YAcS2 (R-3m)
functional: r²SCAN
surface energy of the most stable facet and termination: 0.64 J/m^2
work function of the most stable termination of the lowest-energy surface: 2.06 eV

La<sub>2</sub>Rh<sub>2</sub>Br (P6<sub>3</sub>/mmc)
functional: r2SCAN+rVV10
surface energy of the most stable facet and termination: 0.07 J/m^2
work function of the most stable termination of the lowest-energy surface: 4.37 eV

AcPdGa3 (Cmcm)
functional: r²SCAN
surface energy of the most stable facet and termination: 0.88 J/m^2
work function of the most stable termination of the lowest-energy surface: 3.73 eV

B2 nickel beryllide
functional: r²SCAN
surface energy of the most stable facet and termination: 2.53 J/m^2
work function of the most stable termination of the lowest-energy surface: 5.21 eV

BaAuSi (P63/mmc)
functional: r²SCAN
surface energy of the most stable facet and termination: 0.56 J/m^2